First-principles data

monoclinic Al6La4O15 (C2/c, monoclinic) by DFT (r2SCAN) -> strain at the best simple match to 4H-SiC(0001) 23.2 %